Calculated properties

## amorphous multicomponent oxide with In, Ga and Zn cations in a mole ratio of 1:4:1, O atom (neighbours Ga at 1.84 Å (which has 4 O), Ga at 1.88 Å (4 O), In at 2.15 Å (6 O)), quenched sample no. 8, free of defects, convolved with a 1 eV broadening function, energies calibrated on the observed peak of ZnO
LAK with a full core hole on r2SCAN geometries results
remark: not checked against measurements; a learned potential made the glass
peak cross-section of the O K-edge absorption (1st of 2 peaks): 1.03 Mb
peak cross-section of the O K-edge absorption (2nd of 2 peaks): 0.89 Mb